According to r2SCAN, SnAg₅Mg₃ (P6₃/mcm) has a plasma frequency of 5.77 eV, a Fermi-surface rms average of vF of 9.58 ×10⁵ m/s, a ρ0λ product of 15.8 ×10⁻¹⁶ Ω m², a lowest Drude plasma frequency of 5.24 eV, a max. plasma freq. of 6.70 eV and a product of bulk resistivity and mean free path (ρ0λ) along the optimal axis of 12.1 ×10⁻¹⁶ Ω m².